orthorhombic Au2PPbSb [Amm2, orthorhombic] | GGA-PBE | longest distance from Sb to its first shell of neighbours: 2.607 Å